DFT results

r²SCAN run on Fe₅Co(110) surface (No. 65) finished: E_vac − E_F = 4.2 eV
r²SCAN run on CaAgZn(11-2) surface (No. 12) finished: E_vac − E_F = 3.3 eV
r2SCAN+rVV10 run on PrRhIn4 (Pmma), (001) surface finished: E_vac − E_F = 3.5 eV
r²SCAN run on Ni6SiAs (P4/mmm), (111) surface, no spin finished: E_vac − E_F = 4.8 eV
r2SCAN+rVV10 run on Ac₂Ga₂Te(01-15) surface (No. 166) finished: E_vac − E_F = 3.2 eV
r²SCAN run on ScNi2Ge (P63/mmc), (10-16) surface, no spin finished: E_vac − E_F = 3.7 eV
r²SCAN run on PdCu₅Al₂(041) surface (No. 55) finished: E_vac − E_F = 4.8 eV
r²SCAN run on V₄SiN₃(011) surface (No. 63) finished: E_vac − E_F = 3.7 eV
r²SCAN run on γ′-tetrairon mononitride(111) surface finished: E_vac − E_F = 5.1 eV
r²SCAN run on NdMg4Ga2 (Cmmm), (131) surface finished: E_vac − E_F = 3.9 eV
r²SCAN run on low-temperature Mn₄Al₁₁(10-1) surface finished: E_vac − E_F = 4.2 eV
r²SCAN run on Co₃Al₂B₂(10-1) surface (No. 10) finished: E_vac − E_F = 4.4 eV
r²SCAN run on Tb₂RhAl₃(02-21) surface (No. 166) finished: E_vac − E_F = 3.6 eV
r²SCAN run on Sc2Fe3Al (R-3m), (01-15) surface finished: E_vac − E_F = 3.8 eV
r²SCAN run on DyCd (Pm-3m), (110) surface finished: E_vac − E_F = 3.7 eV
r²SCAN run on YMgSn (I4/mmm), (112) surface finished: E_vac − E_F = 4.0 eV